r²SCAN+U run on SrFeP2O7 (P2_1/c) finished: Curie Weiss temperature = -4.4 K
r²SCAN+U run on Zn3Mn2Ta4O16 (P1) finished: Curie Weiss temperature = -35 K
DFT-r2SCAN run on CsOs(PO4)2 (P-3) finished: Curie Weiss temperature = -181 K
DFT-r2SCAN run on ScCrSi (Pnma) finished: Curie Weiss temperature = -1370 K